Na₂CdSiSe₄ (I4̄2m) was studied in PET-OMAD-S (machine-learned potential), where its elastic stiffness c44 equals 9.68 GPa, its isotropic Poisson ratio (VRH) equals 0.309, its speed of sound (longitudinal, polycrystalline) equals 3.224 km s⁻¹, its transverse acoustic velocity vT in polycrystalline form equals 1.695 km s⁻¹ and its Debye temperature from elastic wave velocities equals 197.9 K.